DFT results

crystal; case; theory; mixing enthalpy ΔH_mix with respect to Ga3TeSe2 and Ga3TeS2 in the same 2D structure [meV per atom]
Ga6Te2Se3S; ultrathin sheet; MACE-MPA-0 (machine-learned potential); 2.125